We ran transition-state theory on rev-vdW-DF2//r2SCAN+rVV10 on the reaction AlMe2(OiPr) → AlC4H10O* + CH3* (AlMe2(OiPr) = isopropoxodimethylaluminium) on a-SiO2 (4.1 OH/nm²) (surface cell area 1.45 nm², p = 10 Pa) (remark: this method missed its lab check on sticking probabilities; one patch of a glass that a learned potential made; the adsorbed and transition states count from slightly different forms of the surface; the slab has a lower form; with estimated vibrations) and found that its log k (base 10, k in s⁻¹) for the surface reaction from the adsorbed state at 250 °C is -22.0. When the reaction [C2H3O2]* + Ru(EtCp)2 → EtCp* + [C2H3O2]Ru(EtCp)* (Ru(EtCp)2 = bis(ethylcyclopentadienyl)ruthenium) at a full inhibitor layer of acetic acid (bound by AcOH + OH* → C2H3O2* + H2O; 5.4 per nm²), less one molecule per cell, on a-Al2O3 (7.2 OH/nm²) (surface cell area 1.11 nm², p = 10 Pa) is calculated with transition-state theory on HSE06-D3(BJ)//r2SCAN+rVV10 (remark: not checked against measurements; from a constrained structure, not a true saddle; one patch of a glass that a learned potential made; the reference layer relaxed to a lower form; the slab has a lower form; with estimated vibrations), the log k (base 10, k in s⁻¹) for the surface reaction from the adsorbed state at 250 °C is -31.4. We ran transition-state theory on ωB97M-V//r2SCAN+rVV10 on the reaction [CHO2]* + HfCl4 → Cl* + [CHO2]HfCl3 at a full inhibitor layer of HCOOH (bound by HCOOH + NH2* → CHO2* + NH3; 4.3 per nm²) on NH2/NH-terminated amorphous Si3N4 (4.3 NH2/nm², 4.3 NH/nm²) (surface cell area 1.16 nm², p = 10 Pa) (remark: not checked against measurements; its edge-sharing tetrahedra may be unusually reactive; one patch of a glass that a learned potential made; the slab has a lower form; with estimated vibrations) and found that its log k (base 10, k in s⁻¹) for the surface reaction from the adsorbed state at 250 °C is -9.2. We ran transition-state theory on rev-vdW-DF2//r2SCAN+rVV10 on the reaction aniline → NHPh* + H* (by N-H scission) on hydroxylated m-HfO2(-111) (2.3 terminal OH/nm², 2.3 bridging OH/nm²) (surface cell area 1.31 nm², p = 10 Pa) (remark: this method missed its lab check on sticking probabilities; the adsorbed and transition states count from slightly different forms of the surface; the reference surface relaxed to a lower form; the surface rearranged as it relaxed; with estimated vibrations) and found that its log k (base 10, k in s⁻¹) for the surface reaction from the adsorbed state at 250 °C is 5.4.